{"formula": "orthorhombic MoN (molybdenum mononitride)", "sg": "Pnma, no. 62", "case": "Be incorporated on the N sublattice", "xc": "RPBE on r2SCAN geometries", "remark": "not checked against measurements; the perfect host can distort, which makes this less sure", "solution energy (against bulk Be and N2) [eV]": 2.21}
{"formula": "orthorhombic IrSi (iridium monosilicide)", "sg": "Pnma, no. 62", "case": "one Ar atom captured by the Si monovacancy, Ar next to 6 Ir and 2 Si, including the vacancy's formation, Ar taken from Ar gas, removed Si referred to the pure element", "xc": "r2SCAN+rVV10 on rescaled r2SCAN geometries", "remark": "not checked against measurements", "solution energy (without zero-point energy) [eV]": 8.23, "solution energy (with zero-point energy from r2SCAN) [eV]": 8.26}
{"formula": "cubic OsAl", "sg": "Pm-3m, no. 221", "case": "Zn incorporated on the Os sublattice", "xc": "r²SCAN", "remark": "not checked against measurements", "solution energy (against bulk Zn and bulk Os) [eV]": 0.31}
{"formula": "W", "sg": "Pm-3n", "case": "interstitial C, most stable site, C next to 5 W, C taken from CH4 with release of H2", "xc": "r2SCAN+rVV10 on rescaled r2SCAN geometries", "remark": "the same calculation in r2SCAN missed its lab check on heats of solution", "solution energy (without zero-point energy) [eV]": 3.16, "solution energy (with zero-point energy from r2SCAN) [eV]": 2.60}
{"formula": "cubic HfC (hafnium carbide)", "sg": "Fm-3m, no. 225", "case": "Zr incorporated on the Hf sublattice, rich limits set by the pure elements or spontaneous vacancies, ignoring other compounds", "xc": "optB86b-vdW on r2SCAN geometries", "remark": "not checked against measurements", "solution energy (Hf-rich, Zr from bulk Zr) [eV]": -0.54, "solution energy (C-rich, Zr from bulk Zr) [eV]": -1.96}
{"formula": "amorphous LaAlO3 network", "case": "one He atom, at one cell's lowest site, centred 2.38 Å from the nearest atom of the undisturbed glass, closest contact He to O 2.55 Å", "xc": "PBE0-D3(BJ) on r2SCAN+rVV10 geometries", "remark": "not checked against measurements; a learned potential made the glass", "solution energy (from the free gas, negative if bound) [eV]": 0.17}
{"formula": "trigonal Ta2C (tantalum hemicarbide)", "sg": "P-3m1, no. 164", "case": "Sn incorporated on the Ta sublattice", "xc": "optB86b-vdW on r2SCAN geometries", "remark": "not checked against measurements", "solution energy (against bulk Sn and bulk Ta) [eV]": 3.31}
{"formula": "TiAlN2", "sg": "I41/amd", "case": "interstitial Cr, an ordered alloy", "xc": "r²SCAN", "remark": "not checked against measurements", "solution energy (against bulk Cr) [eV]": 8.82}
{"formula": "cubic AuAl2 (purple plague)", "sg": "Fm-3m, no. 225", "case": "Ta incorporated on the Au sublattice, rich limits set by the pure elements or spontaneous vacancies, ignoring other compounds", "xc": "RPBE on r2SCAN geometries", "remark": "not checked against measurements", "solution energy (Au-rich, Ta from bulk Ta) [eV]": 3.87, "solution energy (Al-rich, Ta from bulk Ta) [eV]": 2.61}
{"formula": "CoSi2", "sg": "Fm-3m", "case": "Rh on Si's site", "xc": "optB86b-vdW on r2SCAN geometries", "remark": "not checked against measurements", "solution energy (against bulk Rh and bulk Si) [eV]": 0.75}
{"formula": "tetragonal Ti2N (dititanium nitride)", "sg": "P42/mnm, no. 136", "case": "In incorporated on the Ti sublattice", "xc": "r²SCAN", "remark": "not checked against measurements", "solution energy (against bulk In and bulk Ti) [eV]": 3.93}
{"formula": "Sn atom dissolved interstitially in amorphous Ta3N5", "case": "charge +2, Fermi level at mid-gap, mean over cells' lowest sites", "xc": "DD-PBE0 on r2SCAN geometries", "remark": "not checked against measurements; a learned potential made the glass", "solution energy (against a free Sn atom) [eV]": -3.81}
{"formula": "one additional Al atom in an sp²-bonded amorphous BN network", "case": "charge +3, Fermi level at mid-gap, mean over cells' lowest sites", "xc": "DD-PBE0 on r2SCAN geometries", "remark": "not checked against measurements; the glass is a bond-switching model; the glass settled further in some cells; charge or spin leaves the guest in some cells; an electronic state is unsure", "solution energy (against a free Al atom) [eV]": -2.65}
{"formula": "orthorhombic TiSi (titanium monosilicide)", "sg": "Pnma, no. 62", "case": "Sn incorporated on the Si sublattice, rich limits set by the pure elements or spontaneous vacancies, ignoring other compounds", "xc": "PBEsol on r2SCAN geometries", "remark": "not checked against measurements", "solution energy (Ti-rich, Sn from bulk Sn) [eV]": 0.29, "solution energy (Si-rich, Sn from bulk Sn) [eV]": 2.00}
{"formula": "Ti atom dissolved interstitially in amorphous SiO2", "case": "charge +3, Fermi level at mid-gap, mean over cells' lowest sites", "xc": "HSE06 on r2SCAN geometries", "remark": "not checked against measurements; a learned potential made the glass", "solution energy (against a free Ti atom) [eV]": -1.66}
{"formula": "an extra Au atom in amorphous Ta4N", "case": "relaxed from the largest voids, mean over sites", "xc": "r²SCAN", "remark": "not checked against measurements; a learned potential made the glass", "solution energy (against bulk Au) [eV]": -0.44}
{"formula": "hexagonal NbB2 (niobium diboride)", "sg": "P6/mmm, no. 191", "case": "interstitial H atom, most stable site, H next to 1 B, H taken from H2 gas", "xc": "PBEsol on rescaled r2SCAN geometries", "remark": "not checked against measurements; the real crystal is probably full of vacancies, unlike this ideal one", "solution energy (without zero-point energy) [eV]": 2.10, "solution energy (with zero-point energy from r2SCAN) [eV]": 2.20}
{"formula": "single Ni interstitial in densified amorphous SiO2", "case": "charge +2, Fermi level at mid-gap, mean over cells' lowest sites", "xc": "r²SCAN", "remark": "not checked against measurements; the glass is a bond-switching model", "solution energy (against bulk Ni) [eV]": 3.62, "solution energy (against a free Ni atom) [eV]": -0.98}
{"formula": "cubic Mo3Si (trimolybdenum silicide)", "sg": "Pm-3n, no. 223", "case": "K incorporated on the Mo sublattice", "xc": "optB86b-vdW on r2SCAN geometries", "remark": "not checked against measurements", "solution energy (against bulk K and bulk Mo) [eV]": 6.09}
{"formula": "cubic ZrC (zirconium carbide)", "sg": "Fm-3m, no. 225", "case": "Ni incorporated on the C sublattice, rich limits set by the pure elements or spontaneous vacancies, ignoring other compounds", "xc": "PBEsol on r2SCAN geometries", "remark": "not checked against measurements", "solution energy (Zr-rich, Ni from bulk Ni) [eV]": 1.96, "solution energy (C-rich, Ni from bulk Ni) [eV]": 2.92}
{"formula": "hexagonal VN (vanadium nitride)", "sg": "P-6m2, no. 187", "case": "Sn incorporated on the N sublattice, rich limits set by the pure elements or spontaneous vacancies, ignoring other compounds", "xc": "RPBE on r2SCAN geometries", "remark": "not checked against measurements", "solution energy (V-rich, Sn from bulk Sn) [eV]": 9.64, "solution energy (N-rich, Sn from bulk Sn) [eV]": 11.59}
{"formula": "Ni atom dissolved interstitially in amorphous Zr2Al2O7", "case": "charge +1, Fermi level at mid-gap, mean over cells' lowest sites", "xc": "DD-PBE0 on r2SCAN geometries", "remark": "not checked against measurements; a learned potential made the glass", "solution energy (against a free Ni atom) [eV]": -3.08}
{"formula": "hexagonal Ti3SiC2 (titanium silicon carbide)", "sg": "P63/mmc, no. 194", "case": "Fe incorporated on the Ti sublattice, the lowest of the inequivalent sites", "xc": "PBEsol on r2SCAN geometries", "remark": "not checked against measurements", "solution energy (against bulk Fe and bulk Ti) [eV]": 2.35}
{"formula": "Ta4N3", "sg": "I4/mmm", "case": "Ga on Ta's site, vacancy-ordered rock-salt structure, the lowest of the inequivalent sites", "xc": "RPBE on r2SCAN geometries", "remark": "not checked against measurements", "solution energy (against bulk Ga and bulk Ta) [eV]": 2.03}
{"formula": "hexagonal Os (osmium)", "sg": "P63/mmc, no. 194", "case": "substitutional Cd", "xc": "PBEsol on r2SCAN geometries", "remark": "not checked against measurements", "solution energy (against bulk Cd) [eV]": 2.58}
{"formula": "Ni atom dissolved interstitially in amorphous GeO2", "case": "charge +2, Fermi level at mid-gap, mean over cells' lowest sites", "xc": "DD-PBE0 on r2SCAN geometries", "remark": "not checked against measurements; a learned potential made the glass", "solution energy (against a free Ni atom) [eV]": -4.85}
{"formula": "cubic PtAl2 (platinum dialuminide)", "sg": "Fm-3m, no. 225", "case": "Ga incorporated on the Pt sublattice, rich limits set by the pure elements or spontaneous vacancies, ignoring other compounds", "xc": "r²SCAN", "remark": "not checked against measurements", "solution energy (Pt-rich, Ga from bulk Ga) [eV]": 2.29, "solution energy (Al-rich, Ga from bulk Ga) [eV]": -0.61}
{"formula": "cubic Mo3Al", "sg": "Pm-3n, no. 223", "case": "Si incorporated on the Al sublattice", "xc": "optB86b-vdW on r2SCAN geometries", "remark": "not checked against measurements", "solution energy (against bulk Si and bulk Al) [eV]": -0.32}
{"formula": "TaSi2", "sg": "P6222", "case": "Cr on Si's site, rich limits set by the pure elements or spontaneous vacancies, ignoring other compounds", "xc": "optB86b-vdW on r2SCAN geometries", "remark": "not checked against measurements", "solution energy (Ta-rich, Cr from bulk Cr) [eV]": 1.05, "solution energy (Si-rich, Cr from bulk Cr) [eV]": 1.73}
{"formula": "Ir atom dissolved interstitially in amorphous Zn2SiO4", "case": "charge +2, Fermi level at mid-gap, mean over cells' lowest sites", "xc": "r²SCAN", "remark": "not checked against measurements; a learned potential made the glass", "solution energy (against bulk Ir) [eV]": 2.20, "solution energy (against a free Ir atom) [eV]": -4.91}
{"formula": "amorphous SnO2", "case": "one N2 molecule, at one cell's lowest site, centred 2.63 Å from the nearest atom of the undisturbed glass, closest contact N to O 2.61 Å", "xc": "PBE0-D3(BJ) on r2SCAN+rVV10 geometries", "remark": "not checked against measurements; a learned potential made the glass; for the intact gas, which may also react with the glass", "solution energy (from the free gas, negative if bound) [eV]": -0.03}
{"formula": "tetragonal NbAl3 (niobium trialuminide)", "sg": "I4/mmm, no. 139", "case": "Au incorporated on the Al sublattice, the lowest of the inequivalent sites, rich limits set by the pure elements or spontaneous vacancies, ignoring other compounds", "xc": "RPBE on r2SCAN geometries", "remark": "not checked against measurements", "solution energy (Nb-rich, Au from bulk Au) [eV]": -0.33, "solution energy (Al-rich, Au from bulk Au) [eV]": 0.23}